With optB88-vdW on rev-vdW-DF2 geometries, we obtain for an ordered monolayer of the carboxylic acid C3H6O2 (R-COOH → RCOO* + ½ H2, R = ethyl) on adsorbate-free Ir(111) surface (5.24 molecules per nm², 1 per cell) (remark: not checked against measurements; noisy by about 0.05 eV) a φ (uncoated substrate) of 5.77 eV.
Calculations on Os on Ti's site in rutile TiO2 (P42/mnm) (charge +3, spin 1/2, about D2h symmetry, nucleus: Os with 6 O at 1.84 to 1.88 Å, part of the defect and with the most spin) with HSE06 hybrid DFT (remark: transition-metal guests' couplings missed their lab check; much of the isotropic part may be the PAW potential's error; the PAW potential made test molecules' isotropic parts too large; the orbital term is left out, and may be large; the isotropic part lacks core polarization; in a test radical the isotropic part was over 25% off the all-electron value) yield a smallest-magnitude principal value of the ¹⁸⁹Os hyperfine tensor of -237 MHz, an intermediate-magnitude principal value of the ¹⁸⁹Os hyperfine tensor of -244 MHz and a strongest principal component of the osmium-189 hyperfine interaction of -482 MHz.
With DD-PBE0 on HSE06 geometries, we obtain for Sc on Al's site next to a vacancy of N in wurtzite AlN (P63mc) (charge 0, spin 1/2, about Cs symmetry, nucleus: N with 4 Al at 1.89 to 1.92 Å, 3.58 Å from the atom with the most spin, mean of 2 alike) an a_iso(¹⁴N) of 5.69 MHz, a dipolar hyperfine coupling T of ¹⁴N (A∥ = A_iso + 2T) of 0.69 MHz, a CQ(¹⁴N) of 0.44 MHz and a N↑ − N↓ in the atom's Voronoi cell of 0.014 electrons.
With HSE06 hybrid DFT, we obtain for a Cu-on-Sn substitution in rutile O2Sn (charge 0, spin 3/2, about C2v symmetry, nucleus: Sn with 6 O at 2.05 to 2.08 Å, 3.58 Å from the atom with the most spin, mean of 2 alike) (remark: the ground state is unsure) a N↑ − N↓ in the atom's Voronoi cell of 0.001 electrons, a PAW-sphere s spin population of the atom of -0.001 electrons, a p-projected spin magnetization within the atom's PAW sphere of 0.001 electrons, a d-projected spin magnetization within the atom's PAW sphere of 0.003 electrons and a Nf↑ − Nf↓ in the atom's PAW sphere of 0.001 electrons.
Calculations on (CH3)2NNH2* → CH3N(CH2)NH2* + H* on Ru(0001) with 3.1 nm⁻² of preadsorbed N,N'-dimethylacetamidinate (1.59 nm² cell, Me-amd: N,N'-dimethylacetamidinate) with rev-vdW-DF2 (remark: this method missed its lab check on clean surfaces' barriers) yield an ETS − EIS, with the adsorbed reactant as initial state of 0.56 eV.
Calculations on Re on Zr's site in amorphous Ni50Zr50 (mean over sites) with r2SCAN meta-GGA (remark: a learned potential made the glass) yield a QB(Re) of -0.94 e, a VB(Re) of 21.6 Å3, a magnetic moment of the rhenium atom, m(Re) of 0 μB and a distance between Re and the closest atom of 2.48 angstrom.
Calculations on a shorted FeCAP made of (001)-oriented Pca21 ZrO2 and Mo(110) electrodes (8 cation planes thick, bcc Mo strained to fit the film, abrupt single-domain model, polarization counted from cubic fluorite, with 1/2 H added for each outermost cation at its top interface, polarized away from the top interface) with TASK on r2SCAN+rVV10 geometries (remark: the same calculation in HSE06 missed its lab check) yield an n-type Schottky barrier with polarisation pointing away from the interface of 1.85 eV, an n-type Schottky barrier with polarisation pointing towards the interface of 1.68 eV, a hole barrier height for polarization directed away from the interface of 3.27 eV and a φBp at the interface where P points from the film into the electrode of 3.43 eV.
Calculations on an unsupported (111) nanosheet of 5 cation layers taken from the cubic P-43m polymorph of ZrO2 (at -4.5% biaxial strain, bare, held to its symmetry) with r2SCAN+rVV10 (remark: not checked against measurements; keeps its phase only while its symmetry is held) yield an average nearest-neighbour bond length in cation plane 1 starting from the polarisation's positive face of 2.157 angstrom, an average nearest-neighbour bond length in cation plane 2 starting from the polarisation's positive face of 2.152 angstrom, an average nearest-neighbour bond length in cation plane 3 starting from the polarisation's positive face of 2.154 angstrom, an average nearest-neighbour bond length in cation plane 4 starting from the polarisation's positive face of 2.152 angstrom and an average nearest-neighbour bond length in cation plane 5 starting from the polarisation's positive face of 2.168 angstrom.